| Crystal | Symmetry | System | Method | Electronic density of states near the Fermi level (within about 0.4 eV) [states/eV per atom] |
|---|---|---|---|---|
| orthorhombic NbTa6N7 | Amm2 | neutral N vacancy (site 4 of 4), simulation box of 28 atoms | r²SCAN | 0.199 |